Simulation summary

| Crystal | Symmetry | Method | Lowest optical-branch frequency at the BZ center (negative for an imaginary mode) [cm^-1] |
|---|---|---|---|
| tetragonal Be3Cd2S5 | I-4m2, #119 | MACE-MPA-0 (machine-learned potential) | 47.20 |
| rhombohedral Ga6InN4As3 | R3m, #160 | PET-OMat-S (machine-learned potential) | 32.99 |